Simulation summary

| Crystal | Symmetry | System | Method | Remark | Result |
|---|---|---|---|---|---|
| amorphous InGaZnO4 (cooled at 270 K/ps) | - | O atom (bonded to 2 In, 1 Ga and 1 Zn; 3.96 Å from the defect) at an O vacancy (charge +2; the missing O was bonded to 2 In and 1 Ga; nearest metals Ga at 2.1 Å, In at 2.4 Å, In at 2.8 Å, Ga at 3.5 Å and In at 3.8 Å) | r2SCAN | such values missed their lab check; a learned potential made the glass; includes a lasting rearrangement of the glass | oxygen-17 quadrupolar coupling C_Q 1.05 MHz; quadrupolar asymmetry parameter ηQ 0.81 |
| reaction RuO(dmbd)* → Ru(dmbd)* + O* on Ru(10-11) | - | dmbd: 2,3-dimethylbutadiene | r²SCAN+rVV10//rev-vdW-DF2 | this method puts whole depositions too far uphill | surface reaction energy ΔE, each adsorbate in its own cell -0.19 eV |
| YPt₂B | P6₂22, no. 180 | crystal structure from r2SCAN | HSE06 | - | resistivity–mean free path product for transport along a, constant-λ approximation 83.2 ×10⁻¹⁶ Ω m²; ρλ along the c axis at constant λ 51.6 ×10⁻¹⁶ Ω m²; ratio λ/⟨σ⟩ of mean free path to direction-averaged conductivity (constant λ) 69.1 ×10⁻¹⁶ Ω m² |
| amorphous SiO₂ surface at a coverage of 4.1 Si-CH₃ groups per nm² | - | O atom (in a molecule with no bond to the surface; bonded to C and Si; one of 3 alike) of intact adsorbed (3-aminopropyl)triethoxysilane, 0.69 nm⁻² coverage | HSE06 ΔSCF on r²SCAN+rVV10 geometries | not checked against measurements; one small patch, and a learned potential made the glass | core-level O 1s binding-energy shift (relative to O bonded to C and Si in gaseous APTES) -0.31 eV |
| bare W(110) | - | MoCl5 adsorbed on a full inhibitor layer of hexanethiol (bound by HexSH → C6H13S* + ½ H2; 6.1 per nm²), 1.48 nm² cell | transition-state theory on optB88-vdW//r²SCAN+rVV10 | not checked against measurements; each molecule is taken to wait as the bound ion; the adsorbed precursor is ionized, so this holds only at about one per cell; with estimated vibrations | Ea(molecular desorption, 400 °C) in the Arrhenius rate law 1.13 eV; log10 k_des (k_des in s⁻¹) for desorption of the intact molecule at 250 °C 5.9; log10 k_des (k_des in s⁻¹) for desorption of the intact molecule at 400 °C 8.4; log10 k_des (k_des in s⁻¹) for desorption of the intact molecule at 550 °C 9.9 |
| free-standing (100) slab of polar orthorhombic (Pca21) ZrO₂ with 4 cation layers | - | polar axis along c, 2 H₂O adsorbed on each surface per 26 Å² cell | r²SCAN+rVV10 | not checked against measurements; sensitive to the arrangement of H | magnitude of the vacuum-level step across the film 0.01 eV; shift in bulk-based ionization potential from the bare-slab value (averaged over both surfaces) -1.60 eV |
| clean (100)-oriented TiN surface | - | butanoic acid adsorbed, in-plane cell area 1.16 nm² | r²SCAN+rVV10 | - | Δμz of the cell on adsorption, with z along the outward normal and positive meaning positive end outward 0.26 e Å; change in work function upon adsorption -0.43 eV; vibrational zero-point term in the adsorption energy -0.02 eV; harmonic adsorption entropy at 250 °C and 1 bar -189 J/(mol K) |
| amorphous In-Ga-Zn-O (In:Ga:Zn = 1:1:4) | - | H atom (neighbours Zn at 1.63 Å (which has 3 O), Ga at 1.83 Å (4 O); nearest O at 2.42 and 2.43 Å) at an O vacancy holding one H (charge 0; as H on metal; the missing O was bonded to 2 Ga and 2 Zn; nearest metals Zn at 1.4 Å, Ga at 1.9 Å, Ga at 2.3 Å, Zn at 2.6 Å and Zn at 3.0 Å) | r2SCAN | not checked against measurements; a learned potential made the glass; this form is never the stable one in HSE06 | ¹H a_iso 124 MHz; smallest-magnitude principal value of the ¹H hyperfine tensor 120 MHz; middle eigenvalue of the ¹H hyperfine matrix (ordered by magnitude) 123 MHz; ¹H A-tensor principal value (largest by absolute value) 128 MHz |
| near-interfacial H_i defect in an a-ZrO₂/a-Al₂O₃ stack | - | amorphous Al₂O₃ layer, 1.7 Å away from interface 1, bonded to 1 oxygen when the charge is +1 and to 1 aluminum when it is -1 | HSE06 | one site in one model; this method missed its lab check; includes rebonding | 1D configuration coordinate offset ΔQ, charge states +1/-1 13.9 amu^½ Å |
| unimolecular decomposition of MoO₂HCl(g) to MoO₂H(g) and Cl(g) | - | - | PBE0-D3(BJ)//ωB97X-D3(BJ) | not checked against measurements | bond dissociation energy at 0 K 4.46 eV |
| amorphous Al₂O₃ with 7.2×10¹⁴ OH/cm² | - | reaction C5H15N2Si* + H* → CH4 + C4H12N2Si* at a full inhibitor layer of tris(dimethylamino)(methyl)silane (bound by SiMe(NMe2)3 + H* → SiC5H15N2* + C2H7N; 1.8 per nm²), in-plane cell area 1.11 nm² | transition-state theory on ωB97M-V//r²SCAN+rVV10 | r2SCAN+rVV10 missed its lab check on layers' densities and losses; one patch of a glass that a learned potential made; the slab has a lower form; with estimated vibrations | log10[k₊ (s⁻¹)] for the forward reaction at 250 °C -2.0 |
| MoO₂Cl(a) → MoOCl(a) + O(a) on the Mo(111) facet | - | - | RPBE//rev-vdW-DF2 | - | forward activation barrier from the adsorbed reactant 0.63 eV |
| Si(001)-(2×1):H surface (termination intact outside the sites involved) | - | band of the wag of AsH2 bonded to Ge (one mode per cell) at the reacting site after the step AsH3(g) → AsH2* + H* (at the two atoms of one dimer (bare Ge and bare Ge)), 2.4 nm² per periodic cell | r²SCAN+rVV10 | the product may have lower forms | harmonic frequency 591 cm⁻¹; harmonic frequency with H replaced by D 426 cm⁻¹ |
| amorphous In-Ga-Zn-O (In:Ga:Zn = 1:1:2) | - | O atom (neighbours Ga at 1.81 Å (which has 4 O), In at 2.04 Å (5 O), In at 2.17 Å (6 O)), defect-free, quenched sample 4, rearranged to a lower-energy structure, broadened by 1 eV, energy axis aligned to the experimental ZnO peak | r²SCAN with a full core hole | such values missed their lab check; a learned potential made the glass | O K-edge absorption threshold (taken at a cross-section of 0.25 Mb) 532.09 eV; normalized first moment of the O K-edge XAS spectrum over 528–548 eV 538.45 eV; position of the 1st of 3 absorption peaks at the O K edge 535.0 eV; photon energy of O K-edge absorption peak 2 of 3 538.1 eV; O K-edge XAS peak energy E_peak (3rd of 3) 539.9 eV |
| Cu_Al in RhAl(110) (Al/Rh-terminated, site depth 2.2 Å) | - | - | rev-vdW-DF2 | run without spin, though it may be magnetic | height of Cu relative to the top atomic plane of the clean surface -2.23 Å; off-centre displacement of the copper atom 0.05 Å; minimum Cu–Rh interatomic distance 2.54 Å; minimum Cu–Al interatomic distance 2.93 Å; Bader net atomic charge Q(Cu) 0.12 e; max. host atom displacement 0.09 Å |
| AlN(101̄0) surface with each top-layer Al capped by one NH₂ and each top-layer N by one H | - | band of the scissor of NH2 bonded to Al (6 modes per cell) at the reacting site before the step N-H* + MoO2Cl2 → N-MoO2Cl* + HCl, 0.9 nm² per periodic cell | PBEsol | not checked against measurements; rough, from few k-points | absolute IR intensity A per cell (E ∥ surface, both directions summed) 11 km/mol |
| pristine Cu(111) slab | - | band of the skeletal bend at CH bonded to two C (mixed with the bend of CH bonded to two C and Cu; C-C stretch of CH bonded to two C; the 2nd highest in wavenumber of 5 such; one mode per cell) at the reacting site after the step aniline → NHPh* + H* (aniline dissociates at a bond to H), 0.9 nm² per periodic cell | r²SCAN+rVV10 | not checked against measurements; the product may have lower forms | IR intensity per cell with the field normal to the surface 1.2 km/mol |
| gas-phase reaction ZnCl(NEtMe) → ZnHCl + MeN=CHMe | - | - | ωB97M-V//PBE0-D3(BJ) | not checked against measurements | Δ‡H at 298 K (one step) 173.2 kJ mol⁻¹; single-step barrier height in Gibbs free energy at 298 K and 1 bar 175 kJ mol⁻¹; single-step barrier height in Gibbs free energy at 500 K and 1 bar 174 kJ mol⁻¹; single-step barrier height in Gibbs free energy at 700 K and 1 bar 174 kJ mol⁻¹ |
| Si–O bond scission by the F⁻ ion in water for the SiH(OH)₂–OSiH₃ cluster model of hydrogen silsesquioxane (HSQ) | - | explicit solvation by 3 further H2O, 1 mol dm⁻³ etchant, by an associative mechanism | ωB97M-V/SMD//B3LYP-D4 | this method missed its lab check | Gibbs free energy of the reactant complex relative to the separated reactants at 25 °C 16.5 kJ mol⁻¹; ΔG_TS1 relative to the sum of the isolated reactants (Si–F bond making, T = 25 °C) 33.8 kJ mol⁻¹; ΔGIM relative to the sum of the isolated reactants (adduct intermediate, T = 25 °C) 23.3 kJ mol⁻¹; relative free energy of TS2 at 25 °C (Si-O cleavage, separated reactants taken as zero) 53.4 kJ mol⁻¹; Gibbs energy ΔG of the post-reactive complex relative to the reactants at infinite separation (25 °C) 34.5 kJ mol⁻¹ |
| SiC | P63mc | recoiling Si atom, 4H polytype, on one of the polytype's inequivalent sites, bonded to 4 C, 192-atom cell at 0 K, kicked along [0.71 0.07 -0.78 1], 22° from pointing at a bonded neighbour, on a line that passes 0.7 Å from the C atom 1.8 Å ahead, one trajectory after a recoil of 67.5 eV | r²SCAN molecular dynamics | - | time at which the potential energy reaches its maximum 66.6 fs; distance of the primary knock-on atom (PKA) from its initial position when the potential energy is highest 3.44 Å; shortest C-C interatomic distance in the supercell during the trajectory 1.08 Å; shortest C-Si interatomic distance in the supercell during the trajectory 1.18 Å; shortest Si-Si interatomic distance in the supercell during the trajectory 1.63 Å |
| polar orthorhombic (Pca21) HfO₂ with Sc on 12.5% of the cation sites and compensating vacancies on 3.12% of the O sites | - | (001) film, equibiaxial strain -2%, one SQS realization, cell contents Hf₂₈Sc₄O₆₂ | r2SCAN | not checked against measurements | a lattice parameter 5.116 Å; cell length b 4.940 Å; unit-cell parameter c 5.135 Å |
| reaction Co(CH3C(CH2)CH3)Cl* → CoCl* + CH3C(CH2)CH3* on Al/Co-terminated CoAl(110) | - | - | RPBE//rev-vdW-DF2 | this method puts whole depositions too far uphill; the program warned about an electronic state | surface reaction energy ΔE, each adsorbate in its own cell -0.39 eV |
| fragmentation of surface-bound MoO₂(NH₂)Br₂ into surface-bound MoO₂Br₂ and NH₂ on the (001) face of beta-Mo₂N terminated by molybdenum and nitrogen | - | - | r²SCAN+rVV10//rev-vdW-DF2 | the same calculation in rev-vdW-DF2 missed its lab check; further bonds break past the saddle | forward activation barrier from the adsorbed reactant 0.60 eV |
| epsilon-Cu₃Sn | Pmmn, no. 59 | (010) surface on top, current in-plane and orthogonal to [100], single-crystal, purely diffuse surfaces, a the shorter of the a and b axes | r²SCAN + a Boltzmann size-effect model | not checked against measurements; its bulk resistivity comes from a calculation that missed its lab check | thin-film resistivity at 295 K and 5 nm thickness 18.8 micro-ohm cm; thin-film resistivity at 295 K and 10 nm thickness 13.0 micro-ohm cm; thin-film resistivity at 295 K and 20 nm thickness 9.80 micro-ohm cm |
| F in place of one Si atom in the top plane of the Mo/Si-terminated tetragonal MoSi2(110) surface | - | off-site relaxation of F | BEEF-vdW on rescaled rev-vdW-DF2 geometries | the same calculation in rev-vdW-DF2 missed its lab check on pure metals | substitution energy ΔE_sub (F source: HF gas minus 0.5 H₂, Si sink: solid Si) -0.01 eV; energy of segregation from the corresponding site 4.5 Å deep to this site (negative if favorable) -3.50 eV |
| SiHF₃ adsorbate on TaSi₂(101̄2), Si-terminated | - | - | detailed balance with unit sticking on rev-vdW-DF2 | this method missed its lab check on binding energies; some starts fell apart, so it may be short-lived | log10(k_des/s⁻¹) at 200 °C 13.1; log10(k_des/s⁻¹) at 300 °C 13.3; log10(k_des/s⁻¹) at 400 °C 13.5 |
| pristine (001) facet of C54-type TiSi₂ | - | C atom (bonded to 3 H and Ga) of intact adsorbed GaMe3, 0.64 nm⁻² coverage | PBEsol ΔSCF on r²SCAN+rVV10 geometries | its lab check passed, but had no case like this; the thin slab distorts; the surface is metastable, as it has a lower form; at best metastable, as a reacted form is lower | binding energy of the C 1s photoemission line (zero at the Fermi level, calibrated using one measured line) 283.62 eV |
| monoclinic HfO2 | P21/c | Y on Hf's site next to a vacancy of O, charge 0, spin 1/2, on the O site with 3 Hf at a mean 2.08 Å, about C1 symmetry, nucleus: O with 3 Hf at 2.10 to 2.26 Å and 1 Y at 2.29 Å, 4.5 Å from the atom with the most spin | HSE06 | - | PAW-sphere p spin population of the atom 0.011 electrons |
| Na and Al co-doped wurtzite ZnO (16.7% and 16.7% of cation sites, respectively) | - | fully relaxed Zn₃₂Na₈Al₈O₄₈ supercell, one special quasi-random structure | PBEsol | not checked against measurements; the gap is narrow, which makes responses unsure | basal-plane static dielectric constant at fixed strain 9.24; clamped static relative permittivity along the c axis 10.04 |
| the reaction CH3C(CH)O* → CH3CO* + CH* on Ir(111) | - | - | rev-vdW-DF2 | not checked against measurements | surface reaction energy ΔE, each adsorbate in its own cell -0.50 eV |
| gas-phase reaction Pt(acac)2 + NH3 → Pt(NH2)(acac) + Hacac | - | acac: acetylacetonato | CCSD(T)//PBE0-D3(BJ) | not checked against measurements | heat of reaction at 298 K (ΔH, negative if exothermic) 163.3 kJ mol⁻¹ |
| amorphous In-Ga-O with In:Ga = 1:1 | - | O atom (bonded to 2 In and 1 Ga; 2.60 Å from the defect) at an O vacancy holding one H (charge +1; as H on metal; the missing O was bonded to 2 In and 2 Ga; nearest metals In at 2.2 Å, Ga at 2.4 Å, Ga at 2.4 Å, In at 2.8 Å and Ga at 3.4 Å) | LAK on r²SCAN geometries | such values missed their lab check; a learned potential made the glass | oxygen-17 quadrupolar coupling C_Q 5.27 MHz |